Calculated properties

At the r2SCAN level, KInI$_{2}$ (R$\bar{3}$m, #166) shows a theoretical density of 3.85 g/cc, an energy above the convex hull of competing phases of 28 meV/atom and an E$_{coh}$ of 2.54 eV/atom. At the r2SCAN level, KGdS$_{4}$ (P4/nbm, #125) shows a theoretical density of 3.81 g/cc, an energy above the convex hull of competing phases of 14 meV/atom and an E$_{coh}$ of 4.20 eV/atom. According to r2SCAN, KFeSe$_{2}$ (I$\bar{4}$m2, #119) has a theoretical density of 4.07 g/cc, an energy above the convex hull of competing phases of 77 meV/atom and an E$_{coh}$ of 3.50 eV/atom. At the r²SCAN+rVV10 level, TlBiSF2 (P3m1) shows a theoretical density of 7.44 g/cc, an energy above the convex hull of competing phases of 62 meV/atom and an E$_{coh}$ of 3.55 eV/atom. At the r²SCAN+rVV10 level, KH$_{3}$Cl$_{4}$ (R3m, #160) shows a theoretical density of 1.59 g/cc, an energy above the convex hull of competing phases of 32 meV/atom and an E$_{coh}$ of 2.68 eV/atom. According to r²SCAN+rVV10, RbTaCl6 (F-43m) has a theoretical density of 3.30 g/cc, an energy above the convex hull of competing phases of 24 meV/atom and an E$_{coh}$ of 4.00 eV/atom. At the r²SCAN+rVV10 level, Ca$_{3}$SnSe$_{4}$ (Pm$\bar{3}$m, #221) shows a theoretical density of 4.41 g/cc, an energy above the convex hull of competing phases of 14 meV/atom and an E$_{coh}$ of 4.47 eV/atom. At the r²SCAN+rVV10 level, K$_{3}$NaBe$_{2}$F$_{8}$ (P$\bar{3}$m1, #164) shows a theoretical density of 2.75 g/cc, an energy above the convex hull of competing phases of -4 meV/atom and an E$_{coh}$ of 4.68 eV/atom. At the r²SCAN+rVV10 level, LaTeCl (Pnma, #62) shows a theoretical density of 5.92 g/cc, an energy above the convex hull of competing phases of -28 meV/atom and an E$_{coh}$ of 5.05 eV/atom. At the PBEsol level, CsInF4 (Amm2) shows a theoretical density of 4.40 g/cc. According to r2SCAN, gallium antimonate (GaSbO$_{4}$) (I4$_{1}$md, #109) has a theoretical density of 6.58 g/cc, an energy above the convex hull of competing phases of -102 meV/atom and an E$_{coh}$ of 4.59 eV/atom. In experiments on GaSbO4 (tetragonal, P42/mnm), the density is 6.57 g/cm³. According to r2SCAN, BaSrIn4P4 (P-3m1) has a theoretical density of 4.92 g/cc, an energy above the convex hull of competing phases of 3 meV/atom and an E$_{coh}$ of 3.47 eV/atom. According to r2SCAN, Ag$_{2}$In (Cmcm, #63) has a theoretical density of 9.66 g/cc, an E$_{coh}$ of 2.76 eV/atom and a density of states at the Fermi energy of 0.269 per eV per atom. At the r²SCAN+rVV10 level, NaPdPCl$_{6}$ (P1, #1) shows a theoretical density of 2.69 g/cc, an energy above the convex hull of competing phases of 31 meV/atom and an E$_{coh}$ of 2.98 eV/atom. At the r²SCAN+rVV10 level, Li$_{2}$VO$_{2}$N (C2/c, #15) shows a theoretical density of 2.75 g/cc, an energy above the convex hull of competing phases of 93 meV/atom and an E$_{coh}$ of 5.09 eV/atom. According to r2SCAN, SnTaS$_{2}$ (P6$_{3}$/mmc, #194) has a theoretical density of 7.18 g/cc, an E$_{coh}$ of 5.23 eV/atom and a density of states at the Fermi energy of 0.25 per eV per atom. Measurements on it find a density of 7.31 g/cm³ (density from cell, neutron powder diffraction). According to r2SCAN, SrCuPH (P4/nmm, #129) has a theoretical density of 4.54 g/cc, an energy above the convex hull of competing phases of 62 meV/atom, an E$_{coh}$ of 3.51 eV/atom and a density of states at the Fermi energy of 0.37 per eV per atom. At the rev-vdW-DF2 level, Cs2I3(HF2) (C2/m) shows a theoretical density of 4.23 g/cc and an energy above the convex hull of competing phases of 67 meV/atom. According to r2SCAN, CsZnCl3 (Immm) has a theoretical density of 3.13 g/cc and an E$_{coh}$ of 2.99 eV/atom. According to r²SCAN+rVV10, MgSnSe$_{2}$ (R$\bar{3}$m, #166) has a theoretical density of 5.23 g/cc, an energy above the convex hull of competing phases of 82 meV/atom and an E$_{coh}$ of 3.57 eV/atom. According to r²SCAN+rVV10, NaBa$_{3}$Ir$_{4}$ (P6$_{3}$/mmc, #194) has a theoretical density of 8.80 g/cc, an E$_{coh}$ of 4.84 eV/atom and a density of states at the Fermi energy of 0.32 per eV per atom. According to r2SCAN, Ga3O3(PO4) (R3m) has a theoretical density of 4.81 g/cc, an energy above the convex hull of competing phases of -2 meV/atom and an E$_{coh}$ of 5.10 eV/atom. When it is measured, the density is 4.843 g/cm³ (trigonal, calculated from X-ray cell). At the r2SCAN level, NaSbP2Se6 (R3) shows a theoretical density of 4.07 g/cc and an E$_{coh}$ of 2.96 eV/atom. According to r2SCAN, KBaPt$_{6}$Ge$_{2}$ (I4mm, #107) has a theoretical density of 12.49 g/cc, an E$_{coh}$ of 5.03 eV/atom and a density of states at the Fermi energy of 0.27 per eV per atom. According to r2SCAN, Rb6Cd8O11 (C2/c) has a theoretical density of 5.38 g/cc, an energy above the convex hull of competing phases of 37 meV/atom and an E$_{coh}$ of 2.99 eV/atom. At the r2SCAN level, La$_{3}$PdIn$_{5}$ (P$\bar{6}$2m, #189) shows a theoretical density of 7.50 g/cc, an energy above the convex hull of competing phases of -6 meV/atom, an E$_{coh}$ of 3.85 eV/atom and a density of states at the Fermi energy of 0.40 per eV per atom. At the r²SCAN+rVV10 level, cesium hexafluoronickelate(IV) (Cs$_{2}$NiF$_{6}$) (Fm$\bar{3}$m, #225) shows a theoretical density of 4.31 g/cc, an energy above the convex hull of competing phases of -108 meV/atom and an E$_{coh}$ of 3.85 eV/atom. According to r2SCAN, Ba$_{2}$MnZnSb$_{2}$F$_{2}$ (P$\bar{4}$m2, #115) has a theoretical density of 5.75 g/cc, an energy above the convex hull of competing phases of -2 meV/atom and an E$_{coh}$ of 4.00 eV/atom. At the r2SCAN level, Pb$_{2}$Sc$_{2}$O$_{5}$ (Pbam, #55) shows a theoretical density of 7.29 g/cc, an energy above the convex hull of competing phases of 144 meV/atom and an E$_{coh}$ of 5.65 eV/atom. According to r²SCAN+rVV10, Ra$_{2}$Hg$_{2}$Pb (Immm, #71) has a theoretical density of 9.69 g/cc, an energy above the convex hull of competing phases of 59 meV/atom, an E$_{coh}$ of 2.12 eV/atom and a density of states at the Fermi energy of 0.67 per eV per atom. At the r²SCAN+rVV10 level, MgBeSe$_{2}$ (I$\bar{4}$2d, #122) shows a theoretical density of 3.76 g/cc, an energy above the convex hull of competing phases of 53 meV/atom and an E$_{coh}$ of 3.93 eV/atom. According to PBEsol, YAu$_{2}$Si$_{2}$ (I4/mmm, #139) has a theoretical density of 9.95 g/cc and a density of states at the Fermi energy of 0.24 per eV per atom.